Simulation summary

When RaTiO3 (space group Pm-3m) is calculated with HSE06, the computed bandgap energy is 3.03 eV.

When GaBNP (space group Pmc21) is calculated with HSE06, the computed bandgap energy is 1.27 eV.